DFT results

optB88-vdW//rev-vdW-DF2 predicts that the reaction MoN(CO)2* → MoN(CO)* + CO* on Mo(110) (remark: the same calculation in rev-vdW-DF2 missed its lab check) has an activation energy from the adsorbed reactant of 0.31 eV.